optB88-vdW//rev-vdW-DF2 gives the reaction cyclo[CCH2CHCHCCHCHCH]* → cyclo[CCHCHCHCCHCHCH]* + H* on Rh(100) (remark: the same calculation in rev-vdW-DF2 missed its lab check) an intrinsic activation energy of the surface step, from the adsorbed reactant of 0.59 eV.
optB88-vdW//rev-vdW-DF2 predicts that the reaction Ru(dmbd)(CO)3* → Ru(CH3C(CH)C(CH2)CH3)(CO)3* + H* on Ru(10-15) precovered with 1.2 dmbd per nm² (1.69 nm² cell, dmbd: 2,3-dimethylbutadiene) (remark: the same calculation in rev-vdW-DF2 missed its lab check on clean surfaces' barriers) has an E_TS relative to the gas-phase reactant of -3.36 eV.
RPBE on r²SCAN geometries predicts that Ir on Ru's site in Ru2Al3 (I4/mmm) (rich limits set by the pure elements or spontaneous vacancies, ignoring other compounds) (remark: not checked against measurements) has an Ir impurity formation energy in the Ru-rich limit, referenced to bulk Ir of -0.66 eV and an Ir impurity formation energy in the Al-rich limit, referenced to bulk Ir of -2.35 eV.
HISS gives Zn_Al defect near the interface between amorphous Al2O3 and the amorphous InGaZn4O7 beneath it (a-Al2O3 side, 1.9 Å from interface 2, site with 5 O nearest neighbors) (remark: one site in one model; a metastable level in HSE06; the glass itself may hold the carrier; not converged with the cell's size; the same calculation in HSE06 missed its lab check) a (0/-1) charge transition level above the a-InGaZn4O7 VBM of 0.91 eV.
DD-PBE0 on HSE06 geometries gives Cu at an interstitial site adjacent to a Mg dopant on an Al site in corundum (alumina) (charge +1, spin 1/2, about C1 symmetry, nucleus: Cu with 6 O at 1.94 to 2.09 Å, 1 Mg at 2.20 Å and 1 Al at 2.26 Å, part of the defect and with the most spin) (remark: transition-metal guests' couplings missed their lab check; much of the isotropic part may be the PAW potential's error; the orbital term is left out, and may be large) an A_iso(⁶³Cu) of -301 MHz.
PBEsol (partly with r²SCAN force constants) + T-matrix and Boltzmann transport gives a Rh dopant on a Ge site in zinc-blende GeSi (ordered model, charge q = 0, spin moment 1 μ_B) (remark: the same calculation in r2SCAN missed its lab check; leaves out scattering by the defect's spin or reorientation; rough, as its electronic state depends on the k-points; the real, disordered material conducts heat much less well) a defect concentration for a 10% reduction in lattice thermal conductivity at 300 K of 8.2e+17 cm^-3 and a defect concentration for a 50% reduction in lattice thermal conductivity at 300 K of 2.4e+19 cm^-3.
RPBE//rev-vdW-DF2 predicts that the reaction HfH(cyclo[CCHCHCHCH])Cp(NH)Cl* → HfHCp(NH)Cl* + cyclo[CCHCHCHCH]* on Hf/N-terminated HfN(100) (remark: this method puts whole depositions too far uphill) has a reaction energy with each species adsorbed separately of 0.57 eV.
ωB97M-V//ωB97X-D3(BJ) gives the gas-phase dissociative ionization e⁻ + As(OH)(OiPr)2 → As(OH)(OiPr) + OiPr⁺ (rearranged) + 2 e⁻ (remark: not checked against measurements) a thermochemical onset at 0 K of 9.01 eV.
r²SCAN with semicore states gives an O atom (bonded to 2 In and 1 Zn at 1.92 to 2.12 Å) in amorphous indium-zinc oxide (1:1 In:Zn) (no defects, quench #6) (remark: such values missed their lab check; a learned potential made the glass) a ¹⁷O C_Q of 3.78 MHz.
PBEsol on rescaled r²SCAN geometries gives an unsupported nanowire of diameter 0.82 nm with its axis along [0001], made of hexagonal VSi2 (vanadium disilicide) (P6_222, hexagonal) (modeled as a periodic V9Si18 cell of 27 atoms) (remark: not checked against measurements) an excess energy with respect to bulk at 0 K of 0.937 eV/atom and a (E − E_bulk)/A at 0 K (A the nominal surface area) of 2.48 J/m^2.
DD-PBE0 on HSE06 geometries gives F on O's site next to Mg on Hf's site in HfZrO4 (Pc) (polar orthorhombic phase, Hf and Zr in alternate (001) planes, charge 0, spin 1/2, on the O site with 1 Hf and 2 Zr at a mean 2.11 Å, about C1 symmetry) (remark: this charge is never the stable one) a total fluorine spin population of 0.00 electrons, a total hafnium spin population of -0.01 electrons, a total magnesium spin population of -0.01 electrons, a total oxygen spin population of 1.03 electrons and a total zirconium spin population of -0.02 electrons.
HSE06-D3//r²SCAN+rVV10 gives CHF3 adsorbate on chlorinated P2_1/c HfO2(-111), 2.3 terminal and 6.9 bridging Cl nm⁻² (non-dissociative adsorption, θ = 0.76 nm⁻²) (remark: not checked against measurements) an adsorption energy E_ads (negative = exothermic) of -0.23 eV.
DFT-PBEsol gives the band of the up-and-down vibration of H bonded to three W (mixed with the in-plane vibration of H bonded to three W; one mode per cell) at the reacting site after the step aniline → NHPh* + H* (aniline dissociates at a bond to H) on bare W(110) (1.1 nm² cell) (remark: such values missed their lab check in r2SCAN+rVV10; the product may have lower forms) a ν̃_harm of 1364 cm⁻¹.
PBEsol on HSE06 geometries predicts that a Ti dopant on a Mg site adjacent to a Ga dopant on a Mg site in MgO (magnesium oxide) (charge 0, spin 1/2, about C2v symmetry, nucleus: Ga with 4 O at 2.08 to 2.24 Å, part of the defect, 2.62 Å from the atom with the most spin) (remark: this charge is never the stable one) has a ⁶⁹Ga quadrupole coupling constant of -26.9 MHz and a Voronoi atomic spin population ρ of -0.017 electrons.
DFT-PBEsol gives a 5-atom Mn cluster on Pt(111) (unreacted with the surface) (remark: the same calculation in r2SCAN+rVV10 missed its lab check) an energy change on going from the flat-lying to the heaped or upright form of 1.46 eV.
transition-state theory on rev-vdW-DF2//r²SCAN+rVV10 gives the etch step (*N)2(*NH)SiF + HF(g) → (*N)2SiF2···*NH2 (HF adding across the Si-N back bond (to *NH)) on β-Si3N4(0001) with 6.0 NH2 and 6.0 NH per nm² (1.50 nm² cell) (remark: r2SCAN+rVV10 missed its lab check on barriers) a lg(r/s⁻¹) per free surface site at 250 °C, starting from the gas at a pressure of 1 Torr of -4.5, a lg(r/s⁻¹) per free surface site at 600 °C, starting from the gas at a pressure of 1 Torr of -1.7, a log10 of the rate coefficient in s⁻¹ for crossing the activation barrier from the adsorbed state, 25 °C of -11.6, a log10 of the rate coefficient in s⁻¹ for crossing the activation barrier from the adsorbed state, 250 °C of -1.3 and a log10 of the rate coefficient in s⁻¹ for crossing the activation barrier from the adsorbed state, 600 °C of 4.2.
r²SCAN+rVV10 gives orthorhombic P (phosphorus) (Cmce, orthorhombic) (black-phosphorus type, lattice parameters a < c < b, tensile strain along [010] with other stresses relaxed) a deformation energy ΔE at 1% strain in tension of 0.3 meV atom⁻¹, a deformation energy ΔE at 2.5% strain in tension of 1.6 meV atom⁻¹ and a deformation energy ΔE at 5% strain in tension of 5.7 meV atom⁻¹.
HSE06 on r²SCAN geometries predicts that an O atom (bonded to 1 Ga and 2 Zn; 3.55 Å from the defect) at an O vacancy (charge 0; the missing O was bonded to 3 Ga; nearest metals Ga at 1.5 Å, Ga at 1.6 Å, Ga at 2.3 Å, Ga at 3.4 Å and Ga at 3.4 Å) in amorphous gallium-zinc oxide (5:1 Ga:Zn) (remark: such values missed their lab check; a learned potential made the glass) has a ¹⁷O C_Q of 5.42 MHz.
transition-state theory on r²SCAN+rVV10 gives one tantalum atom adsorbed on a 1T-phase ZrS2 monolayer (remark: this method missed its lab check on barriers; may depend on the cell and k-mesh) a Γ_hop per path in the easiest direction at 25 °C of 7.3e-07 s⁻¹, a Γ_hop per path in the easiest direction at 100 °C of 0.0043 s⁻¹, a Γ_hop per path in the easiest direction at 250 °C of 86 s⁻¹ and a Γ_hop per path in the easiest direction at 400 °C of 21000 s⁻¹.
LAK on r²SCAN geometries predicts that an O atom (bonded to 3 Ga at 1.86 to 1.89 Å) in amorphous Ga-Zn oxide (Ga:Zn = 1:1) (defect-free, quenched sample 6) (remark: such values missed their lab check; a learned potential made the glass) has a ¹⁷O C_Q of 5.57 MHz.
DFT-r2SCAN gives orthorhombic Pmc2₁ MgZnO2 with Nb at 1.3×10²¹ cm⁻³ on 6.25% of Zn sites (ordered-alloy model without spin-orbit coupling, periodic arrangement of neutral dopant atoms, undoped bulk r2SCAN cell dimensions) (remark: the same calculation in HSE06 missed its lab check) a Moss–Burstein shift from rigid-band filling of the pure host to the same electron concentration of 1.109 eV, an optical mass m_opt of the unperturbed host bands filled to the same electron concentration of 0.506 m_e and an unscreened plasma energy of the undoped host in the rigid-band approximation at the same electron concentration of 1.90 eV.
DD-PBE0 on HSE06 geometries predicts that a Sr dopant on a Ga site in monoclinic gallium oxide (charge 0, spin 1/2, on the Ga site with 6 O at a mean 2.00 Å, about C1 symmetry, nucleus: Ga with 4 O at 1.82 to 1.86 Å, 2.92 Å from the atom with the most spin) (remark: a lower, rearranged state exists; the isotropic part lacks core polarization) has a Fermi contact term for ⁶⁹Ga of -32.3 MHz and a dipolar hyperfine coupling T(⁶⁹Ga) (A∥ = A_iso + 2T) of -0.68 MHz.
HSE06-D3(BJ)//r²SCAN+rVV10 with a ωB97M-V cluster correction predicts that the etch step (*Ge)2(*GeCl)GeCl + NH3(g) → (*Ge)2(*GeCl)Ge(NH2) + HCl(g) (NH3 replacing Cl) on Cl-terminated Ge(100)-(2×1) (one Cl per dimer atom) (periodic slab with a lateral area of 1.28 nm²) (remark: r2SCAN+rVV10 missed its lab check on barriers; the saddle may be that of another motion) has a reverse activation energy relative to the adsorbed products of 0.12 eV.
LAK ΔSCF on r²SCAN geometries predicts that a Ga atom (neighbours O at 1.84, 1.87, 1.87 and 1.89 Å; nearest metal Ga at 3.15 Å; 1.72 Å from the defect) at an O vacancy (charge +2; the missing O was bonded to 1 In and 2 Ga; nearest metals Ga at 1.7 Å, In at 2.4 Å, Ga at 2.9 Å, Ga at 3.0 Å and In at 3.4 Å) in amorphous indium gallium zinc oxide with an atomic ratio of In:Ga:Zn = 3:2:1 (remark: not checked against measurements; a learned potential made the glass; includes a lasting rearrangement of the glass; without the cell's charged background, about 0.2 eV higher per unit of positive charge) has a Ga 2p binding energy relative to the average for gallium in the defect-free film of 0.24 eV.
rev-vdW-DF2 predicts that the band of the bend of OH bonded to Si (mixed with the Si-O stretch of OH bonded to Si; motion of the slab's own bonds; the 3rd highest in wavenumber of 3 such; one mode per cell) at the reacting site before the step O-Ru(C5H5)(CO)2* + H2O → O-Ru(OH)(CO)2* + CpH (earlier: RuCpEt(CO)2 binds at O-H and loses Et as C2H6) on Q³ α-cristobalite SiO2(101) surface (4.9 SiOH nm⁻²) (lateral cell size 1.6 nm²) (remark: such values missed their lab check in r2SCAN+rVV10) has a ν̃_harm of 859 cm⁻¹.
ωB97M-V/C-PCM//B3LYP-D4 predicts that aqueous-phase rupture of the Si-H bond of the Si model Si(SiH3)F2-H by HF2⁻ accompanied by NH4⁺ (associative reaction path, 1 M etchant as a preformed complex, 3 added explicit waters) (remark: this method missed its lab check) has a relative Gibbs energy of the pre-reactive complex (25 °C, separated reactants as zero) of 23.6 kJ/mol, a ΔG for forming the first intermediate, an adduct, from the separate reactants at 25 °C of -1.0 kJ/mol, a G(TS2) − G(separated reactants) for the Si–F bond-forming and H-transfer step at 25 °C of 36.5 kJ/mol, a free energy of intermediate 2 (an adduct) with respect to the isolated reactants at 25 °C of 37.0 kJ/mol, a ΔG_rel(TS3) vs. separated reactants, Si-H dissociation plus H transfer, 25 °C of 42.3 kJ/mol and a relative free energy of the product complex (PC) at 25 °C, with the sum of the isolated reactants set to zero of -115.6 kJ/mol.
HISS gives an N vacancy near the pseudomorphic Al0.5Ga0.5N/GaN(0001) interface (6.0 Å into the Al0.5Ga0.5N from interface 1, the Ga face, (0001), of GaN against Al0.5Ga0.5N, at a site bonded to 2 Al + 2 Ga, Fermi level at the VBM of GaN, against N2 molecules) (remark: one site in one model; not checked against measurements) an E^f (q = +3) of -0.59 eV, an E^f (q = +2) of 0.62 eV, an E^f (q = +1) of 1.68 eV, an E^f (q = 0) of 5.56 eV and an E^f (q = -1) of 9.75 eV.
DFT-r2SCAN predicts that trigonal Pd2Al3 (P-3m1, trigonal) (D513, tensile strain along [2-1-10], remaining stresses relaxed) has a length of the most stretched Pd–Al bond at 12.5% tensile strain of 2.765 Å.
r²SCAN+rVV10 with HSE06 band edges gives N at an interstitial site in cubic Al4Sb3As (P-43m, cubic) (atomically ordered alloy, growth limit most favourable to defect formation, nitrogen chemical potential of -2.87 eV measured from the element) (remark: a lower state may be missing; not checked against measurements) a formation energy (charge +1, Fermi level at VBM) of 3.73 eV, a formation energy (charge 0, Fermi level at VBM) of 4.02 eV, a formation energy (charge -1, Fermi level at VBM) of 5.00 eV, a formation energy (charge -2, Fermi level at VBM) of 6.33 eV, a formation energy (charge -3, Fermi level at VBM) of 7.12 eV and a formation energy for E_F in the middle of the band gap of 4.02 eV.
DFT-r2SCAN predicts that an O atom (bonded to 1 Ga and 3 Zn; 3.42 Å from the defect) at interstitial H (charge +1; as a hydroxyl; nearest metals Zn at 2.4 Å, Zn at 2.4 Å, Zn at 2.5 Å, Ga at 2.6 Å and Zn at 2.6 Å) in amorphous indium gallium zinc oxide with an atomic ratio of In:Ga:Zn = 1:3:6 (remark: not checked against measurements; a learned potential made the glass; without the cell's charged background, about 0.2 eV higher per unit of positive charge; with the core hole its sign may differ) has an O 1s binding energy shift in the initial-state approximation, relative to the O mean in the pristine film of 0.30 eV and an initial-state O 1s core-level binding energy shift relative to the same atom in the defect-free structure of -0.15 eV.
DFT-HSE06 gives a V_O–2H complex near the Al2O3/Al0.25Ga0.75N(0001) interface (a-Al2O3/Al0.25Ga0.75N(0001) Ga-face, interface 1, 0.8 Å into the a-Al2O3) (remark: one site in one model; a metastable level; the passivant doesn't stay bonded at the defect; includes a wider rearrangement of the stack; its depth differs with its charge; this method missed its lab check) a trap energy E_T − E_V for the +4/+3 transition, with respect to the Al0.25Ga0.75N valence band of 2.60 eV and a trap energy E_T − E_V for the +3/+2 transition, with respect to the Al0.25Ga0.75N valence band of 0.87 eV.
harmonic transition-state theory on rev-vdW-DF2 gives MoO2I2(a) → MoOI2(a) + O(a) on the Mo(321) surface with a preadsorbed hydrogen density of 10.8 atoms/nm² (simulation cell of 1.11 nm² in the surface plane) (remark: this method missed its lab check on clean surfaces' barriers; the layer rearranges into a higher form than its reference, and a lower one may exist; it may split as it lands; may be too fast, as any rise to the separated fragments isn't counted) a log10(k_f/s⁻¹) at 200 °C of 7.2, a log10(k_f/s⁻¹) at 300 °C of 8.3 and a log10(k_f/s⁻¹) at 400 °C of 9.1.